First-principles data

Within DFT-PBEsol, Hf3Mn (P4/mmm, #123) (remark: doubtful: it includes the strain energy of another functional's geometry) is found to have an energy of formation of 0.0 eV/atom.